First-principles data

| Formula | Space group | Method | Remark | Bulk elastic modulus [GPa] |
|---|---|---|---|---|
| AgCo2BO4 | I-42m | PET-OMat-S (machine-learned potential) | not the ground state | 143 |
| BaMg4Ge2Si | P4/mmm | HSE | - | 52 |
| Nb3MoRu2 | P4/mmm | GGA-PBEsol | - | 246 |
| CaCN2 | C2/m | PET-OMAD-S (machine-learned potential) | - | 71 |
| MgAg2TiSe4 | I-4 | GGA-PBEsol | - | 55 |
| MgHfZn | P4/nmm | MACE-MPA-0 (machine-learned potential) | doubtful: it relaxed to a cell whose proportions differ from the given one's by over 8% | 69 |
| Cu3VS3Te | R3m | PET-OMAD-S (machine-learned potential) | - | 46 |
| Ag2GeSeTe2 | Cmc21 | PET-OMat-S (machine-learned potential) | - | 41 |
| Ca3SiF2 | Cmcm | PBE0 | - | 46 |
| MgZn5Te2Se4 | Cm | MACE-MPA-0+D3(BJ) (machine-learned potential) | - | 54 |
| Rb3KBr4F4 | Amm2 | GGA-PBEsol | - | 22 |
| Zr2NbVN4 | Pmm2 | PET-OMat-S (machine-learned potential) | - | 246 |
| Li2SiSeS2 | Cc | LC-ωPBE | - | 38 |
| Cd2ZnSeTe2 | P3m1 | Stillinger-Weber (force field) | - | 50 |
| Al4BP5 | I-4m2 | PET-MAD-S 1.6 (machine-learned potential) | - | 91 |
| CsCl-type PdIn | - | r²SCAN | - | 133 |